crystal	space group	case	theory	remark	principal ¹⁹⁹Hg hyperfine value (smallest in size) [MHz]	principal ¹⁹⁹Hg hyperfine value (middle in size) [MHz]	principal ¹⁹⁹Hg hyperfine value (largest in size) [MHz]
alpha-Al2O3	R-3c	Hg on Al's site, charge +1, spin 1, about C3 symmetry, nucleus: Hg with 6 O at 2.06 to 2.17 Å, part of the defect and with the most spin	HSE06	the isotropic part lacks core polarization	-1526	-1526	-1561